## Br transfer to the surface (MoBr$_4$* → MoBr$_3$* + Br*) on the Si-terminated Mo$_3$Si(110) slab with a preadsorbed Cl layer of 7.4 atoms nm⁻², A = 1.35 nm²
harmonic transition-state theory on RPBE//rev-vdW-DF2 results
remark: the layer rearranges into a higher form than its reference, and a lower one may exist; may be too fast, as any rise to the separated fragments isn't counted; the reactant is unbound in this method, so this means little
log10(k$_1$/s⁻¹), forward step, T = 200 °C: 10.1
log10(k$_1$/s⁻¹), forward step, T = 300 °C: 10.5
log10(k$_1$/s⁻¹), forward step, T = 400 °C: 10.7

## a-In–Ga–Zn–O with cation ratio In:Ga:Zn = 1:4:1, O atom (bonded to 2 In and 1 Ga; to 2 In, 1 Ga and 1 Zn without the defect; 2.64 Å from the defect) at an O vacancy holding one H (charge +1; as H on metal; the missing O was bonded to 1 In and 2 Ga; nearest metals Ga at 1.8 Å, Ga at 1.9 Å, In at 2.4 Å, Ga at 3.2 Å and Ga at 3.5 Å)
LAK on r2SCAN geometries results
remark: such values missed their lab check; a learned potential made the glass
¹⁷O quadrupole coupling constant (C_Q): 4.41 MHz